Ta4NbW (space group P4/mmm); MACE-MPA-0 (machine-learned potential); polycrystalline shear modulus in the Voigt-Reuss-Hill approximation 49.50 GPa; VRH Young's modulus 138.0 GPa; C11 323.2 GPa; C12 179.1 GPa; C13 165.8 GPa; C33 285.1 GPa
Co2P2O7 (space group P2_1/c), (010) surface plane, d_slab = 14.5 Å; hybrid DFT (HSE06) (remark: not the ground state); calculated energy gap 4.49 eV